* wurtzite-structure Al0.67Sc0.33N with 4.17% of its cation sites occupied by B, cell and ions relaxed to zero stress, single Al30Sc16B2N48 SQS cell: PBEsol open-circuit longitudinal sound velocity along the c axis 8.53 km/s
* tetragonal ZrO2, point defect Cr_Zr: r2SCAN (remark: this charge state isn't settled) Cr–O nearest-neighbour bond length for charge +2 1.67 Å, chromium displacement from the lattice site in the +2 charge state 0.00 Å, Cr–O nearest-neighbour bond length for charge +1 1.73 Å, chromium displacement from the lattice site in the +1 charge state 0.00 Å, Cr–O nearest-neighbour bond length for charge -4 2.06 Å, chromium displacement from the lattice site in the -4 charge state 0.17 Å
* clean (111) surface of copper, reaction Ta(NMe2)5 → Ta(NMe2)4* + NMe2* (Ta(NMe2)5 = pentakis(dimethylamido)tantalum), 0.88 nm² surface unit cell: r²SCAN+rVV10 (remark: this method missed its lab check on barriers; crowded by its periodic images) activation barrier from the adsorbed state 1.23 eV, TS energy relative to separated reactants -0.10 eV
* the gas-phase dissociative ionization e⁻ + Ta(iPr)F4 → Ta(iPr)F3 + F⁺ + 2 e⁻: r²SCAN-D4//ωB97X-D3(BJ) (remark: not checked against measurements) thermochemical threshold at 0 K 23.66 eV